Calculated properties

Crystal & Case & Functional & Remark & Result \\
\hline
solid Fe(tmeda)(C6H14N3)2 (C6H14N3 has SMILES CC[N-]N=NC(C)(C)C) & molecular crystal, space group Pna21, 4 formula units per primitive cell, an ordered model of a disordered crystal & r2SCAN+rVV10//rev-vdW-DF2 & the same calculation in rev-vdW-DF2 missed its lab check on differences between like compounds & sublimation energy at 0 K without ZPE 135.2 kJ mol⁻¹; estimated sublimation enthalpy ΔH$_{sub}$ at 298 K (static ΔE$_{sub}$ − 2RT) 130.2 kJ mol⁻¹ \\
solid Fe(C8H12ISi)2 (C8H12ISi has SMILES C[Si](C)(C)[c-]1ccc(I)c1) & molecular crystal in the P21/c structure, primitive cell of 4 formula units & r2SCAN-D4//rev-vdW-DF2 & the same calculation in rev-vdW-DF2 missed its lab check on differences between like compounds & sublimation energy at 0 K without ZPE 108.9 kJ mol⁻¹; estimated sublimation enthalpy ΔH$_{sub}$ at 298 K (static ΔE$_{sub}$ − 2RT) 104.0 kJ mol⁻¹; ΔE$_{disp}$ (D4 part of the static sublimation energy) 78.1 kJ mol⁻¹ \\
the sublimation In2(C4H7O3)2(Me)4(s) → In2(C4H7O3)2(Me)4(g) (C4H7O3 has SMILES COC(=O)C(C)[O-]) & molecular crystal, space group P1, 1 formula unit per primitive cell & r2SCAN-D4//rev-vdW-DF2 & the same calculation in rev-vdW-DF2 missed its lab check on differences between like compounds & sublimation energy at 0 K without ZPE 115.0 kJ mol⁻¹; molar sublimation enthalpy Δ_subH_m(298 K) 110.4 kJ mol⁻¹; ΔE$_{disp}$ (D4 part of the static sublimation energy) 70.6 kJ mol⁻¹ \\
solid Fe(phen)2(CNS)2 & molecular crystal, space group Pbcn, 4 formula units per primitive cell & r2SCAN-D4//rev-vdW-DF2 & the same calculation in rev-vdW-DF2 missed its lab check on differences between like compounds & sublimation energy at 0 K without ZPE 260.8 kJ mol⁻¹; estimated sublimation enthalpy ΔH$_{sub}$ at 298 K (static ΔE$_{sub}$ − 2RT) 255.9 kJ mol⁻¹; ΔE$_{disp}$ (D4 part of the static sublimation energy) 126.2 kJ mol⁻¹ \\